Ca₂ScTaN₄ [P2/m, #10] was studied in r²SCAN, where its elastic constant C11 equals 384 GPa, its elastic constant C12 equals 85.9 GPa, its elastic constant C13 equals 79.4 GPa, its elastic constant C22 equals 392 GPa, its elastic constant C23 equals 77.1 GPa and its elastic constant C33 equals 384 GPa.
Within r²SCAN, ScZnSi [Pnma, #62] is found to have an elastic constant C44 of 76.9 GPa, an elastic constant C55 of 67.0 GPa and an elastic constant C66 of 77.4 GPa.